| Formula | Symmetry | Theory | Result |
|---|---|---|---|
| hexagonal La2CdCuSi2 | P-6m2 | MS-PBEl | density of states within about 0.2 eV of the Fermi energy 0.766 states/eV per atom |
| Sc2SeO | R-3m | PBEsol | density of states within about 0.2 eV of the Fermi energy 0.197 states/eV per atom; average electron speed at the Fermi level 2.713 10⁵ m/s; Hill shear modulus 80.25 GPa; Hill-averaged Young's modulus 198.3 GPa; stiffness matrix element C11 227.3 GPa; stiffness matrix element C12 69.93 GPa |
| ZrTiSi2 | Pmn21 | rMS-RPBEl | density of states within about 0.2 eV of the Fermi energy 0.279 states/eV per atom |
| monoclinic Mg2ScPd2 | C2/m | r2SCAN | density of states within about 0.2 eV of the Fermi energy 0.465 states/eV per atom |